First-principles data

2H-MoSe$_{2}$, calculated at 300 K; r²SCAN+rVV10; median speed (heat carriers along the worst direction) 1.1 km/s; median lifetime (heat carriers along the worst direction) 56 ps
NaLiSi$_{2}$O$_{5}$·2H$_{2}$O (C2/c), n-type conduction; r²SCAN + spin-orbit coupling; Seebeck coefficient at 300 K (doping 1e+18 per cm³) -409 μV/K; Seebeck coefficient at 300 K (doping 1e+19 per cm³) -218 μV/K; Seebeck coefficient at 300 K (doping 1e+20 per cm³) -71 μV/K